Formula; Symmetry; Method; Remark; Result
BiSbS₃; Pnma; r2SCAN+SOC; The undoped crystal's own electrons and holes change the coefficient by 10 μV/K or more up to 10¹⁸ per cm³ at 900 K, and the second set's often at heavier doping and lower temperature too. Those values hang on the gap, and on giving electrons and holes the same relaxation time. r2SCAN usually makes a gap too narrow. HSE06 gives these bands a gap of 1.39 eV; "undoped Seebeck coefficient with scattering by density of states (600 K) -870 μV/K; undoped Seebeck coefficient with scattering by density of states (900 K) -584 μV/K"
alpha-NaFeO2-type SrHfN2; R-3m; r2SCAN+SOC; The undoped crystal's own electrons and holes change the coefficient by 10 μV/K or more up to 10¹⁸ per cm³ at 600 K and up to 10¹⁹ at 900 K, and the second set's often at heavier doping and lower temperature too. Those values, of which some even have their sign reversed, hang on the gap, and on giving electrons and holes the same relaxation time. r2SCAN usually makes a gap too narrow. HSE06 gives these bands a gap of 1.13 eV; "undoped Seebeck coefficient with scattering by density of states (300 K) -110 μV/K; undoped Seebeck coefficient with scattering by density of states (600 K) -212 μV/K; undoped Seebeck coefficient with scattering by density of states (900 K) -228 μV/K"
RhTaSi; Pnma; r2SCAN+SOC; The undoped crystal's own electrons and holes change the coefficient by 10 μV/K or more up to 10²¹ per cm³ at 300 K, up to 10²¹ at 600 K and up to 10²¹ at 900 K, and the second set's often at heavier doping and lower temperature too. Those values hang on the overlap, and on giving electrons and holes the same relaxation time. HSE06 gives these bands no gap; "undoped Seebeck coefficient with scattering by density of states (300 K) -11 μV/K; undoped Seebeck coefficient with scattering by density of states (600 K) -19 μV/K; undoped Seebeck coefficient with scattering by density of states (900 K) -19 μV/K"
ZnBeGe₂As₄; I4̄2m; r2SCAN+SOC; The undoped crystal's own electrons and holes change the coefficient by 10 μV/K or more up to 10¹⁹ per cm³ at 300 K, up to 10²⁰ at 600 K and up to 10²⁰ at 900 K, and the second set's often at heavier doping and lower temperature too. Those values, of which some even have their sign reversed, hang on the gap, and on giving electrons and holes the same relaxation time. r2SCAN can close a real gap. HSE06 gives these bands a gap of 0.37 eV; "undoped Seebeck coefficient with scattering by density of states (300 K) -96 μV/K; undoped Seebeck coefficient with scattering by density of states (600 K) -109 μV/K; undoped Seebeck coefficient with scattering by density of states (900 K) -101 μV/K"
RhBi2; P-1; r2SCAN+SOC; The undoped crystal's own electrons and holes change the coefficient by 10 μV/K or more up to 10²¹ per cm³ at 300 K, up to 10²¹ at 600 K and up to 10²¹ at 900 K, and the second set's often at heavier doping and lower temperature too. Those values hang on the overlap, and on giving electrons and holes the same relaxation time. HSE06 gives these bands no gap; "undoped Seebeck coefficient with scattering by density of states (300 K) -4 μV/K; undoped Seebeck coefficient with scattering by density of states (600 K) -6 μV/K; undoped Seebeck coefficient with scattering by density of states (900 K) -5 μV/K"
half-Heusler RuVSb; -; r2SCAN+SOC; The undoped crystal's own electrons and holes change the coefficient by 10 μV/K or more up to 10¹⁹ per cm³ at 600 K and up to 10²⁰ at 900 K, and the second set's often at heavier doping and lower temperature too. Those values, of which some even have their sign reversed, hang on the gap, and on giving electrons and holes the same relaxation time. HSE06 gives these bands a gap of 1.05 eV; "undoped Seebeck coefficient with scattering by density of states (300 K) -510 μV/K; undoped Seebeck coefficient with scattering by density of states (600 K) -286 μV/K; undoped Seebeck coefficient with scattering by density of states (900 K) -182 μV/K"
SnSrS₂; P2₁/c; HSE06+SOC; -; undoped Seebeck coefficient with scattering by density of states (900 K) 399 μV/K
Sc₃Cu₂CsTe₆; C2/m; r2SCAN+SOC; The undoped crystal's own electrons and holes change the coefficient by 10 μV/K or more up to 10¹⁹ per cm³ at 300 K, up to 10¹⁹ at 600 K and up to 10²⁰ at 900 K, and the second set's often at heavier doping and lower temperature too. Those values hang on the gap, and on giving electrons and holes the same relaxation time. r2SCAN usually makes a gap too narrow. HSE06 gives these bands a gap of 0.47 eV; "undoped Seebeck coefficient with scattering by density of states (300 K) 184 μV/K; undoped Seebeck coefficient with scattering by density of states (600 K) 119 μV/K; undoped Seebeck coefficient with scattering by density of states (900 K) 89 μV/K"